Crystal & System & Theory & Remark & ΔE$_{m}$ for three-dimensional migration [eV] \\
\hline
zinc blende BN & aluminum hopping between interstitial positions, charge state +3 & CCSD(T) embedded in RPA+ & this method missed its lab check & 2.70 \\